Simulation summary

bimolecular gas-phase abstraction step CH₃ + MoO₂Br₂ → CH₃Br + MoO₂Br | PW6B95-D3(BJ)//ωB97X-D3(BJ) (remark: the same calculation in ωB97M-V missed its lab check on transition metals' reaction enthalpies) | Δ_rH(298 K): 52.9 kJ/mol
gas-phase ligand-exchange route leading from WO₂Cl₂ + SiH₃N(CH₃)₂ to WO₂(N(CH₃)₂)Cl + SiH₃Cl | PBE0-D3(BJ)//ωB97X-D3(BJ) (remark: not checked against measurements) | Δ_rH(298 K): -34.0 kJ/mol
gas-phase reaction CH3 → CH2 + H | RPBE//PBE0-D3(BJ) | Δ_rH(298 K): 446.4 kJ/mol
gas-phase reaction RhO2 → RhO + O | PBE0-D3(BJ) (remark: not checked against measurements) | Δ_rH(298 K): 381.8 kJ/mol | ΔS_rxn (298 K, 1 bar): 131 J/(mol K)